DFT results

Q: What does GGA-PBE give for NaBiRu2O6 (space group P4mm, tetragonal)?
A: The mean density of states in a window of roughly ±0.2 eV centred on E_F is 0.568 states/eV per atom and the spin polarization near E_F is -7.76 %.

Task: estimate the GGA-PBE result for PbVCSn (space group Pmm2, orthorhombic) (10 GPa).
Answer: mean density of states in a window of roughly ±0.2 eV centred on E_F 0.559 states/eV per atom